compound	space group	system	theory	remark	γ_surf [J/m2]
hexagonal molybdenum phosphide	-	(11-20)-oriented surface, thickness t = 6.4 Å	rev-vdW-DF2	doubtful: it includes the strain energy of another functional's geometry	2.67
hafnium titanate	I41/amd	(110)-oriented surface, thickness t = 4.8 Å	PET-MAD-S 1.6 (machine-learned potential)	-	1.19
InGaN2	P3m1	(11-20)-oriented surface, thickness t = 6.7 Å	PBE+D4	doubtful: it includes the strain energy of another functional's geometry	1.61
FeB-type titanium monosilicide	Pnma	(001)-oriented surface, thickness t = 5.0 Å	vdW-DF-C09	doubtful: it includes the strain energy of another functional's geometry	2.86
KSn2AsBr2	P-6m2	(11-20)-oriented surface, thickness t = 4.2 Å	SCAN	doubtful: it includes the strain energy of another functional's geometry	0.20
Cd3F2Br4	I4/mmm	(100)-oriented surface, thickness t = 12.2 Å	SevenNet-l3i5+D3(BJ) (machine-learned potential)	-	0.20
BaPb	Cmcm	(010) surface, 12.9 Å film	PET-MAD-S 1.6 (machine-learned potential)	-	0.29
B1 yttrium nitride	-	(001)-oriented surface, thickness t = 12.3 Å	DFT (PBE)	-	0.99
Hf2Ta3	C2/m	(100)-oriented surface, thickness t = 6.9 Å	rev-vdW-DF2	-	2.12
ZrTiN2	R-3m	(11-20) surface, 7.7 Å film	DFT-LDA	-	3.10
MgPbS2	Pmmn	(010) surface, 11.4 Å film	PET-OMAD-S (machine-learned potential)	-	0.17
fluorite-type cobalt disilicide	-	(111)-oriented surface, thickness t = 9.2 Å	SevenNet-0 (machine-learned potential)	-	0.90
bismuth selenide	Pnma	(100)-oriented surface, thickness t = 11.7 Å	DFT (PBE)	doubtful: it includes the strain energy of another functional's geometry	0.03
CaBe2Ge2	P4/nmm	(100)-oriented surface, thickness t = 6.0 Å	MACE-MPA-0 (machine-learned potential)	-	0.83
RuIn3	P42/mnm	(001) surface, 10.8 Å film	DFT (PBEsol)	-	1.49
GeSi2N4	P21/m	(010)-oriented surface, thickness t = 7.4 Å	PBE+D3(BJ)	doubtful: it includes the strain energy of another functional's geometry	2.80